{"compound": "gaseous Hf(N(CH3)2)2CpCl", "method": "ωB97X-D3(BJ)", "dipole moment [D]": 3.11}
{"compound": "gaseous TiCl3(dmp)", "system": "name: trichloro(3-dimethylaminopropyl)titanium", "method": "ωB97M-V without VV10//ωB97X-D3(BJ)", "dipole moment [D]": 6.32}
{"compound": "gaseous Ho(bipy)(hfac)3", "system": "of the crystal in space group P21/c, Z = 8 (primitive cell), ordered model of a disordered structure", "method": "rev-vdW-DF2", "dipole moment [D]": 10.51, "mean Ho-O bond length [Å]": 2.311, "mean Ho-N bond length [Å]": 2.504}
{"compound": "gaseous RhH(SiCl3)(MeCp)", "method": "ωB97X-D3(BJ)", "dipole moment [D]": 3.61}
{"compound": "gaseous CoF(CO)2", "method": "ωB97X-D3(BJ)", "dipole moment [D]": 3.99}
{"compound": "gaseous Co(OAc)3", "system": "name: tris(acetato)cobalt", "method": "ωB97M-V without VV10//ωB97X-D3(BJ)", "dipole moment [D]": 0.15}
{"compound": "gaseous Zr2(hmds)2(NMe2)4Cl2", "system": "from the crystal with space group C2/c, 2 formula units per primitive cell", "method": "rev-vdW-DF2", "dipole moment [D]": 0.00, "mean Zr-Cl bond length [Å]": 2.676, "mean Zr-N bond length [Å]": 2.063}
{"compound": "gaseous RhH(CH2CHCH2)(CH3O)(CO)2", "method": "ωB97X-D3(BJ)", "dipole moment [D]": 2.94}
{"compound": "gaseous CuHCp(OH)", "method": "ωB97X-D3(BJ)", "dipole moment [D]": 2.77}
{"compound": "gaseous La(C9H19N2)(C5Me5)2 (C9H19N2 has SMILES CCC(=NC(C)C)[N-]C(C)C)", "system": "from the P21/c crystal, 4 f.u. per primitive cell, hypothetical, assumed isostructural with the Y analogue", "method": "rev-vdW-DF2", "dipole moment [D]": 1.85, "mean La-N bond length [Å]": 2.506, "mean La-C bond length [Å]": 2.847}
{"compound": "gaseous In((CH3)3CNH)F2", "method": "ωB97X-D3(BJ)", "dipole moment [D]": 4.59}
{"compound": "gaseous Rh(C2H4)2(CH3S)", "method": "ωB97X-D3(BJ)", "dipole moment [D]": 2.53}
{"compound": "gaseous SiH3OCH(CH2N(CH3)2)(CH3)", "method": "ωB97X-D3(BJ)", "dipole moment [D]": 3.66}
{"compound": "gaseous MoO2(NHSiH2NHSiH2OC(CH3)(CHC(O)(CH3)))(acac)", "system": "acac: acetylacetonate", "method": "ωB97X-D3(BJ)", "dipole moment [D]": 7.19}
{"compound": "gaseous Ta(NH2NH)(CH3)3Cl", "method": "ωB97X-D3(BJ)", "dipole moment [D]": 6.30}
{"compound": "gaseous Os(C9H12)(acac)2 (C9H12 has SMILES C1=CC2CC=CC(C1)C2)", "system": "from the P1̄ crystal, 2 f.u. per primitive cell, hypothetical, assumed isostructural with the Ru analogue", "method": "rev-vdW-DF2", "dipole moment [D]": 2.32, "lowest harmonic wavenumber [cm-1]": 22, "mean Os-O bond length [Å]": 2.087, "mean Os-C bond length [Å]": 2.171}
{"compound": "gaseous Zr(SiHCl2)F3", "method": "ωB97X-D3(BJ)", "dipole moment [D]": 1.64}
{"compound": "gaseous Pt(PF3)2", "method": "PBE0-D3(BJ)", "dipole moment [D]": 0.56}